Simulation summary

formula	case	method	remark	energy of the transition state less that on the clean surface, both relative to the gas [eV]
TaI₅* dissociation into TaI₄* and I* on Si-terminated TaSi₂(101̄2) with 13.8 preadsorbed H atoms per nm²	1.53 nm² surface supercell	optB88-vdW//rev-vdW-DF2	the same calculation in rev-vdW-DF2 missed its lab check on clean surfaces' barriers; the surface itself rearranges; the layer rearranges into a higher form than its reference, and a lower one may exist; the clean surface was searched harder than the layer; it binds differently on the clean surface; the clean surface's value is doubtful	2.23